Crystal; Symmetry; Method; Mean atomic volume [Å³/atom]
MgZn5S6; P3m1, #156; PBE+D3; 20.1